First-principles data

formula	method	valence band offset ΔE_v (positive if lower in the substrate) [eV]	conduction band offset ΔE_c (positive if lower in the substrate) [eV]
C2/m BaBiO3(10-1) on F-43m InP(110)	r2SCAN+rVV10 with HSE06 band edges	1.21	0.418
film of Fm-3m CsF(100) on Pm-3m BaSnO3(110), fit 4	r2SCAN+rVV10 with HSE06 band edges	-0.984	3.78
film of I4/mmm Ba2SnO4(001) on F-43m BN(100)	r2SCAN+rVV10 with HSE06 band edges	-2.08	-3.45
film of P4/nmm BiOF(001) on C2/c BiVO4(010)	r2SCAN+rVV10 with HSE06 band edges	-0.0792	0.985